Simulation summary

[OFR2] Cr2Co (Fd-3m), on the lattice of Cr2Ru: net moment = 0.27 μB per atom
[MS0] VSSe (Cm), in the ferromagnetic phase: net moment = 0.33 μB per atom
[DFT (PBEsol)] Cr2SbTe6 (P-31m): net moment = 0.51 μB per atom
[PBEsol+SOC] Ni2Co3 (I4/mmm): net moment = 1.22 μB per atom [measured: Co0.6Ni0.4 (alloy, Fm-3m): saturation moment per atom 1.33 μB]